With LAK on r2SCAN geometries, we obtain for a Zn atom (neighbours O at 1.90, 1.93, 1.99 and 2.14 Å; H at 1.70 Å; nearest metal Zn at 3.02 Å; 1.7 Å from the defect) at interstitial H (charge 0; as H on metal; nearest metals Zn at 1.7 Å, In at 2.0 Å, Zn at 2.3 Å, In at 2.8 Å and In at 2.9 Å) in amorphous In-Zn-O with In:Zn = 1:2 (remark: a learned potential made the glass; the structure isn't a minimum in HSE06; this form is never the stable one in HSE06) a s-channel spin population in the atom's projector augmented-wave sphere of -0.012 electrons, a p spin population ρp inside the atom's PAW sphere of -0.011 electrons and a d-orbital spin population in the atom's PAW sphere of 0.094 electrons.
Calculations on an O atom (neighbours Zn at 1.91 Å (which has 4 O), In at 2.10 Å (6 O), In at 2.10 Å (5 O); 7.5 Å from the defect) at an O vacancy holding two H (charge +1; as two H on metals; the missing O was bonded to 2 In and 2 Zn; nearest metals Zn at 2.1 Å, In at 2.3 Å, In at 2.5 Å, In at 3.0 Å and Zn at 3.3 Å) in amorphous In-Zn-O with In:Zn = 2:1 with HSE06 on r2SCAN geometries (remark: a learned potential made the glass; the structure isn't a minimum in HSE06; this form is never the stable one in HSE06) yield a s-channel spin population in the atom's projector augmented-wave sphere of 0.001 electrons and a p spin population ρp inside the atom's PAW sphere of 0.041 electrons.
Calculations on an O atom (neighbours Ga at 1.85 Å (which has 4 O), Zn at 1.89 Å (2 O), Zn at 1.90 Å (4 O); 3.25 Å from the defect) at an O vacancy holding one H (charge 0; as H on metal; the missing O was bonded to 1 Ga and 3 Zn; nearest metals Zn at 1.6 Å, Zn at 1.7 Å, Zn at 1.8 Å, Zn at 3.5 Å and Zn at 3.5 Å) in amorphous In-Ga-Zn-O (In:Ga:Zn = 1:3:6) with HSE06 on r2SCAN geometries (remark: a learned potential made the glass; this form is never the stable one in HSE06) yield a s-channel spin population in the atom's projector augmented-wave sphere of 0.006 electrons and a p spin population ρp inside the atom's PAW sphere of 0.040 electrons.
Calculations on a Ga atom (neighbours O at 1.78, 1.86 and 1.88 Å; nearest metal Zn at 2.68 Å; 1.92 Å from the defect) with the most spin in its sphere at an O vacancy (charge +1; the missing O was bonded to 1 In, 1 Ga and 2 Zn; nearest metals Ga at 1.9 Å, Zn at 2.0 Å, Zn at 2.4 Å, In at 2.6 Å and In at 3.4 Å) in amorphous In-Ga-Zn-O (In:Ga:Zn = 3:1:2) with LAK on r2SCAN geometries (remark: a learned potential made the glass; this form is never the stable one in HSE06) yield a s-channel spin population in the atom's projector augmented-wave sphere of 0.049 electrons, a p spin population ρp inside the atom's PAW sphere of 0.075 electrons and a d-orbital spin population in the atom's PAW sphere of 0.020 electrons.
Calculations on an O atom (neighbours In at 2.02 Å (which has 5 O), In at 2.16 Å (5 O), In at 2.25 Å (5 O); 2.64 Å from the defect) at an O vacancy (charge +1; the missing O was bonded to 3 In and 1 Ga; nearest metals In at 2.1 Å, In at 2.3 Å, Ga at 2.7 Å, In at 2.8 Å and In at 3.6 Å) in melt-quenched amorphous InGaZnO4 (quench rate 270 K/ps) with LAK on r2SCAN geometries (remark: a learned potential made the glass; it may ionize in a larger cell; this form is never the stable one in HSE06) yield a s-channel spin population in the atom's projector augmented-wave sphere of 0.010 electrons and a p spin population ρp inside the atom's PAW sphere of 0.060 electrons.
Calculations on a Ga atom (neighbours O at 1.80, 1.86 and 1.89 Å; nearest metal Ga at 2.95 Å; 1.78 Å from the defect) with the most spin in its sphere at an O vacancy (charge +1; the missing O was bonded to 3 Ga; nearest metals Ga at 1.8 Å, Ga at 1.8 Å, Ga at 2.8 Å, Ga at 3.1 Å and Ga at 3.6 Å) in amorphous Ga2O3 with HSE06 on r2SCAN geometries (remark: a learned potential made the glass; this form is never the stable one in HSE06) yield a s-channel spin population in the atom's projector augmented-wave sphere of 0.097 electrons, a p spin population ρp inside the atom's PAW sphere of 0.106 electrons and a d-orbital spin population in the atom's PAW sphere of 0.008 electrons.
Calculations on a Ga atom (neighbours O at 1.82, 1.84, 1.85 and 1.85 Å; nearest metal Ga at 3.09 Å; 3.67 Å from the defect) at an O vacancy holding one H (charge 0; as H on metal; the missing O was bonded to 3 Ga; nearest metals Ga at 1.6 Å, Ga at 1.8 Å, Ga at 2.3 Å, Ga at 3.4 Å and Ga at 3.5 Å) in amorphous Ga-Zn-O with Ga:Zn = 5:1 with LAK on r2SCAN geometries (remark: a learned potential made the glass; this form is never the stable one in HSE06) yield a s-channel spin population in the atom's projector augmented-wave sphere of 0.003 electrons, a p spin population ρp inside the atom's PAW sphere of 0.003 electrons and a d-orbital spin population in the atom's PAW sphere of 0.001 electrons.
With r²SCAN, we obtain for an In atom (neighbours O at 2.12, 2.12, 2.13, 2.16 and 2.30 Å; nearest metal Zn at 2.86 Å; 4.74 Å from the defect) at an O vacancy (charge +1; the missing O was bonded to 2 In and 2 Zn; nearest metals Zn at 1.8 Å, Zn at 2.3 Å, In at 2.4 Å, In at 2.6 Å and Zn at 2.8 Å) in amorphous In-Zn oxide (In:Zn = 1:3) (remark: a learned potential made the glass; it may ionize in a larger cell; this form is never the stable one in HSE06) a s-channel spin population in the atom's projector augmented-wave sphere of 0.006 electrons, a p spin population ρp inside the atom's PAW sphere of 0.001 electrons and a d-orbital spin population in the atom's PAW sphere of 0.000 electrons.
Calculations on an O atom (neighbours Ga at 1.82 Å (which has 3 O), In at 2.14 Å (5 O), In at 2.20 Å (5 O), Ga at 2.34 Å (5 O); 3.16 Å from the defect) at an O vacancy (charge +1; the missing O was bonded to 1 In and 2 Ga; nearest metals Ga at 1.7 Å, In at 1.9 Å, Ga at 2.3 Å, Ga at 3.2 Å and Ga at 3.4 Å) in amorphous In-Ga-O with In:Ga = 1:5 with LAK on r2SCAN geometries (remark: a learned potential made the glass; this form is never the stable one in HSE06) yield a s-channel spin population in the atom's projector augmented-wave sphere of 0.004 electrons and a p spin population ρp inside the atom's PAW sphere of 0.061 electrons.
Calculations on an In atom (neighbours O at 2.04, 2.08, 2.11 and 2.13 Å; nearest metal Ga at 3.24 Å; 5.83 Å from the defect) at an O vacancy (charge +1; the missing O was bonded to 1 In, 1 Ga and 1 Zn; nearest metals In at 2.2 Å, Ga at 2.5 Å, Zn at 2.6 Å, Zn at 2.7 Å and In at 3.4 Å) in amorphous In-Ga-Zn-O (In:Ga:Zn = 3:2:1) with r²SCAN (remark: a learned potential made the glass; it may ionize in a larger cell; this form is never the stable one in HSE06) yield a s-channel spin population in the atom's projector augmented-wave sphere of 0.007 electrons, a p spin population ρp inside the atom's PAW sphere of 0.001 electrons and a d-orbital spin population in the atom's PAW sphere of 0.000 electrons.
Calculations on an H atom (neighbours Zn at 1.79 Å (which has 4 O), In at 1.96 Å (5 O); nearest O at 2.33 and 2.41 Å) with the most spin in its sphere at interstitial H (charge 0; as H on metal; nearest metals Zn at 1.8 Å, In at 2.0 Å, In at 2.7 Å, Zn at 2.9 Å and Zn at 3.6 Å) in amorphous In-Ga-Zn-O (In:Ga:Zn = 5:1:3) with HSE06 on r2SCAN geometries (remark: a learned potential made the glass; the structure isn't a minimum in HSE06; this form is never the stable one in HSE06) yield a s-channel spin population in the atom's projector augmented-wave sphere of 0.215 electrons.
Calculations on an In atom (neighbours O at 2.08, 2.12, 2.23, 2.26, 2.27 and 2.31 Å; nearest metal In at 3.21 Å; 5.44 Å from the defect) at an O vacancy (charge +1; the missing O was bonded to 3 In and 1 Ga; nearest metals In at 2.1 Å, In at 2.1 Å, Ga at 2.4 Å, In at 2.6 Å and In at 3.6 Å) in amorphous In-Ga-O with In:Ga = 3:1 with LAK on r2SCAN geometries (remark: a learned potential made the glass; it may ionize in a larger cell; this form is never the stable one in HSE06) yield a s-channel spin population in the atom's projector augmented-wave sphere of 0.002 electrons, a p spin population ρp inside the atom's PAW sphere of 0.001 electrons and a d-orbital spin population in the atom's PAW sphere of 0.000 electrons.
Calculations on an In atom (neighbours O at 2.08, 2.20, 2.25, 2.32, 2.33 and 2.34 Å; nearest metal Ga at 3.04 Å; 4.57 Å from the defect) at an O vacancy (charge +1; the missing O was bonded to 2 In and 2 Ga; nearest metals Ga at 1.9 Å, In at 2.3 Å, Ga at 2.5 Å, In at 2.8 Å and In at 3.6 Å) in amorphous In-Ga-Zn-O (In:Ga:Zn = 2:3:1) with r²SCAN (remark: a learned potential made the glass; it may ionize in a larger cell; this form is never the stable one in HSE06) yield a s-channel spin population in the atom's projector augmented-wave sphere of 0.002 electrons, a p spin population ρp inside the atom's PAW sphere of 0.001 electrons and a d-orbital spin population in the atom's PAW sphere of 0.000 electrons.
With LAK on r2SCAN geometries, we obtain for a Zn atom (neighbours O at 1.87, 1.95, 1.96 and 2.01 Å; nearest metal Zn at 2.88 Å; 2.41 Å from the defect) at an O vacancy (charge +1; the missing O was bonded to 4 Zn; nearest metals Zn at 1.8 Å, Zn at 1.9 Å, Zn at 2.4 Å, Zn at 3.0 Å and Zn at 3.1 Å) in amorphous Ga-Zn-O with Ga:Zn = 1:5 (remark: a learned potential made the glass; this form is never the stable one in HSE06) a s-channel spin population in the atom's projector augmented-wave sphere of -0.002 electrons, a p spin population ρp inside the atom's PAW sphere of -0.002 electrons and a d-orbital spin population in the atom's PAW sphere of 0.005 electrons.
Calculations on an In atom (neighbours O at 2.01, 2.11, 2.20, 2.25 and 2.26 Å; nearest metal Zn at 2.96 Å; 2.32 Å from the defect) at an O vacancy (charge +1; the missing O was bonded to 1 In, 1 Ga and 2 Zn; nearest metals Zn at 1.7 Å, Zn at 2.0 Å, In at 2.3 Å, Ga at 2.9 Å and Ga at 3.7 Å) in amorphous In-Ga-Zn-O (In:Ga:Zn = 1:1:2) with r²SCAN (remark: a learned potential made the glass; this form is never the stable one in HSE06) yield a s-channel spin population in the atom's projector augmented-wave sphere of 0.003 electrons, a p spin population ρp inside the atom's PAW sphere of 0.008 electrons and a d-orbital spin population in the atom's PAW sphere of 0.007 electrons.
With LAK on r2SCAN geometries, we obtain for an H atom (neighbours Ga at 1.66 Å (which has 3 O), Zn at 1.68 Å (3 O); nearest O at 2.79 and 2.80 Å) at an O vacancy holding one H (charge 0; as H on metal; the missing O was bonded to 1 In, 1 Ga and 1 Zn; nearest metals Ga at 1.8 Å, Zn at 1.9 Å, In at 2.7 Å, Zn at 3.0 Å and Zn at 3.3 Å) in amorphous In-Ga-Zn-O (In:Ga:Zn = 2:1:2) (remark: a learned potential made the glass; it may ionize in a larger cell; this form is never the stable one in HSE06) a s-channel spin population in the atom's projector augmented-wave sphere of 0.006 electrons.
With LAK on r2SCAN geometries, we obtain for an O atom (neighbours Ga at 1.82 Å (which has 3 O), Ga at 1.92 Å (4 O), In at 2.11 Å (6 O); 3.21 Å from the defect) at an O vacancy (charge +1; the missing O was bonded to 3 Ga; nearest metals Ga at 2.0 Å, Ga at 2.1 Å, Ga at 2.4 Å, Ga at 2.8 Å and Ga at 3.3 Å) in amorphous In-Ga-O with In:Ga = 1:2 (remark: a learned potential made the glass; this form is never the stable one in HSE06) a s-channel spin population in the atom's projector augmented-wave sphere of 0.003 electrons and a p spin population ρp inside the atom's PAW sphere of 0.044 electrons.
Calculations on a Zn atom (neighbours O at 1.92, 1.92 and 2.04 Å; nearest metal Zn at 2.69 Å; 1.98 Å from the defect) at an O vacancy (charge +1; the missing O was bonded to 1 In and 3 Zn; nearest metals Zn at 2.0 Å, In at 2.0 Å, Zn at 2.3 Å, Zn at 2.4 Å and Zn at 3.6 Å) in amorphous In-Zn oxide (In:Zn = 1:5) with HSE06 on r2SCAN geometries (remark: a learned potential made the glass; this form is never the stable one in HSE06) yield a s-channel spin population in the atom's projector augmented-wave sphere of 0.021 electrons, a p spin population ρp inside the atom's PAW sphere of 0.034 electrons and a d-orbital spin population in the atom's PAW sphere of 0.009 electrons.
With HSE06 on r2SCAN geometries, we obtain for an In atom (neighbours O at 2.08, 2.17, 2.21, 2.23, 2.28 and 2.37 Å; nearest metal Zn at 3.11 Å; 6.29 Å from the defect) at an O vacancy holding one H (charge 0; as H on metal; the missing O was bonded to 3 Ga; nearest metals Ga at 1.9 Å, Ga at 1.9 Å, Ga at 2.5 Å, Ga at 3.3 Å and Ga at 3.3 Å) in amorphous In-Ga-Zn-O (In:Ga:Zn = 1:3:2) (remark: a learned potential made the glass; this form is never the stable one in HSE06) a s-channel spin population in the atom's projector augmented-wave sphere of 0.002 electrons, a p spin population ρp inside the atom's PAW sphere of 0.000 electrons and a d-orbital spin population in the atom's PAW sphere of 0.000 electrons.
With r²SCAN, we obtain for an H atom (neighbours Ga at 1.58 Å (which has 3 O), In at 2.23 Å (4 O); nearest O at 2.29 and 2.47 Å) at an O vacancy holding one H (charge 0; as H on metal; the missing O was bonded to 2 In, 1 Ga and 1 Zn; nearest metals In at 2.0 Å, In at 2.1 Å, In at 2.5 Å, Zn at 2.6 Å and Ga at 3.2 Å) in amorphous In-Ga-Zn-O (In:Ga:Zn = 3:1:1) (remark: a learned potential made the glass; this form is never the stable one in HSE06) a s-channel spin population in the atom's projector augmented-wave sphere of 0.013 electrons.
Calculations on a Ga atom (neighbours O at 1.81, 1.84, 1.86 and 1.87 Å; nearest metal Zn at 2.78 Å; 5.83 Å from the defect) at an O vacancy holding one H (charge 0; as H on metal; the missing O was bonded to 2 Ga and 1 Zn; nearest metals Zn at 1.9 Å, Ga at 2.0 Å, Ga at 2.5 Å, Ga at 2.7 Å and Ga at 3.2 Å) in amorphous Ga-Zn-O with Ga:Zn = 2:1 with LAK on r2SCAN geometries (remark: a learned potential made the glass; this form is never the stable one in HSE06) yield a s-channel spin population in the atom's projector augmented-wave sphere of 0.003 electrons, a p spin population ρp inside the atom's PAW sphere of 0.003 electrons and a d-orbital spin population in the atom's PAW sphere of 0.001 electrons.
Calculations on an O atom (neighbours Ga at 1.87 Å (which has 4 O), Ga at 1.87 Å (3 O), Ga at 2.13 Å (5 O), In at 2.56 Å (6 O); 2.9 Å from the defect) at an O vacancy (charge +1; the missing O was bonded to 3 Ga and 1 Zn; nearest metals Ga at 1.7 Å, Ga at 2.0 Å, Ga at 2.4 Å, Zn at 2.6 Å and Ga at 3.6 Å) in amorphous In-Ga-Zn oxide (In:Ga:Zn = 1:4:1) with HSE06 on r2SCAN geometries (remark: a learned potential made the glass; this form is never the stable one in HSE06) yield a s-channel spin population in the atom's projector augmented-wave sphere of 0.004 electrons and a p spin population ρp inside the atom's PAW sphere of 0.051 electrons.
Calculations on a Ga atom (neighbours O at 1.81, 1.84 and 1.85 Å; nearest metal In at 2.83 Å; 1.6 Å from the defect) at an O vacancy (charge +1; the missing O was bonded to 2 In and 1 Ga; nearest metals Ga at 1.6 Å, In at 2.0 Å, Zn at 3.2 Å, Zn at 3.3 Å and In at 3.3 Å) in amorphous In-Ga-Zn-O (In:Ga:Zn = 5:1:6) with LAK on r2SCAN geometries (remark: a learned potential made the glass; this form is never the stable one in HSE06) yield a s-channel spin population in the atom's projector augmented-wave sphere of 0.037 electrons, a p spin population ρp inside the atom's PAW sphere of 0.078 electrons and a d-orbital spin population in the atom's PAW sphere of 0.016 electrons.
Calculations on a Ga atom (neighbours O at 1.79, 1.80 and 1.82 Å; nearest metal In at 2.96 Å; 1.85 Å from the defect) at an O vacancy (charge +1; the missing O was bonded to 2 In and 1 Ga; nearest metals Ga at 1.8 Å, In at 2.1 Å, In at 2.4 Å, In at 2.8 Å and Ga at 3.4 Å) in amorphous In-Ga-Zn oxide (In:Ga:Zn = 2:1:1) with HSE06 on r2SCAN geometries (remark: a learned potential made the glass; this form is never the stable one in HSE06) yield a s-channel spin population in the atom's projector augmented-wave sphere of 0.016 electrons, a p spin population ρp inside the atom's PAW sphere of 0.048 electrons and a d-orbital spin population in the atom's PAW sphere of 0.018 electrons.
Calculations on a Zn atom (neighbours O at 1.90, 1.94 and 2.07 Å; nearest metal Zn at 2.76 Å; 1.7 Å from the defect) at an O vacancy (charge +1; the missing O was bonded to 1 In and 3 Zn; nearest metals Zn at 1.7 Å, Zn at 1.7 Å, Zn at 1.9 Å, In at 2.4 Å and Ga at 3.6 Å) in amorphous In-Ga-Zn-O (In:Ga:Zn = 1:1:4) with HSE06 on r2SCAN geometries (remark: a learned potential made the glass; this form is never the stable one in HSE06) yield a s-channel spin population in the atom's projector augmented-wave sphere of 0.017 electrons, a p spin population ρp inside the atom's PAW sphere of 0.030 electrons and a d-orbital spin population in the atom's PAW sphere of 0.020 electrons.
With r²SCAN, we obtain for a Zn atom (neighbours O at 1.91, 1.92, 2.01 and 2.02 Å; nearest metal Ga at 2.94 Å; 3.72 Å from the defect) at an O vacancy holding one H (charge 0; as H on metal; the missing O was bonded to 2 Ga and 2 Zn; nearest metals Ga at 1.8 Å, Ga at 1.8 Å, Zn at 2.3 Å, Zn at 2.3 Å and Zn at 3.5 Å) in amorphous Ga-Zn-O with Ga:Zn = 1:1 (remark: a learned potential made the glass; this form is never the stable one in HSE06) a s-channel spin population in the atom's projector augmented-wave sphere of 0.004 electrons, a p spin population ρp inside the atom's PAW sphere of 0.003 electrons and a d-orbital spin population in the atom's PAW sphere of 0.002 electrons.
Calculations on an O atom (neighbours Ga at 1.84 Å (which has 3 O), In at 2.09 Å (5 O), In at 2.27 Å (6 O); 2.98 Å from the defect) at an O vacancy (charge +1; the missing O was bonded to 2 Ga and 1 Zn; nearest metals Ga at 1.8 Å, Ga at 1.9 Å, Zn at 2.1 Å, Ga at 3.2 Å and In at 3.5 Å) in amorphous In-Ga-Zn-O (In:Ga:Zn = 10:1:1) with r²SCAN (remark: a learned potential made the glass; it may ionize in a larger cell; this form is never the stable one in HSE06) yield a s-channel spin population in the atom's projector augmented-wave sphere of 0.005 electrons and a p spin population ρp inside the atom's PAW sphere of 0.059 electrons.